We ran DFT-LDA on Au3Ga in R3 (remark: doubtful: it includes the strain energy of another functional's geometry) and found that its energy per atom referenced to the Immm structure is 25.51 meV per atom.
When K₂PdS₂ in Pbam is calculated with LDA (VWN) (remark: doubtful: it includes the strain energy of another functional's geometry), the energy per atom referenced to the Immm structure is 26.82 meV per atom.
When TiTa2Mo in F-43m is calculated with RPA@r2SCAN, the energy per atom referenced to the Immm structure is 56.64 meV per atom.
When Ti₃Mo in Cmcm is calculated with LAK (remark: doubtful: it includes the strain energy of another functional's geometry), the energy per atom referenced to the Immm structure is 35.49 meV per atom.
We ran DFT-LDA on Pb₂SnS₃ in Pmmn and found that its energy per atom referenced to the Immm structure is 1.32 meV per atom, its GH is 35.65 GPa, its Hill Young's modulus EH is 89.73 GPa, its Hill-averaged Poisson ratio is 0.259, its isotropic aggregate VP is 3.881 km/s and its polycrystalline shear wave velocity is 2.214 km/s.
When RbAlS₂ in C2/c is calculated with r2SCAN+D3(BJ) (remark: doubtful: it includes the strain energy of another functional's geometry), the energy per atom referenced to the Immm structure is -21.50 meV per atom.
When CuSi in P6₃/mmc is calculated with SCAN (remark: doubtful: it includes the strain energy of another functional's geometry), the energy per atom referenced to the Immm structure is 360.1 meV per atom.
We ran AM05 on Cu4Al3 in C2/m (remark: doubtful: it includes the strain energy of another functional's geometry) and found that its energy per atom referenced to the Immm structure is 15.77 meV per atom.
We ran HSE06 hybrid DFT on AlNb₂Mo in Fm3̄m (remark: doubtful: it includes the strain energy of another functional's geometry) and found that its energy per atom referenced to the Immm structure is 35.54 meV per atom.